Simulation summary

With rev-vdW-DF2, we obtain for the reaction CH3C(O)2CHC(CH3)O* → CH3C(O)2CHC(CH2)O* + H* on Mo(111) (remark: this method missed its lab check) an E$_{TS}$ − E$_{IS}$, with the adsorbed reactant as initial state of 0.19 eV.

With RPBE//rev-vdW-DF2, we obtain for the reaction CH3C(O)NCH2* → CH3C(O)NCH* + H* on Ru(10-15) an E$_{TS}$ − E$_{IS}$, with the adsorbed reactant as initial state of 0.72 eV and an energy of the activated complex relative to the reactant in the gas phase of -1.38 eV.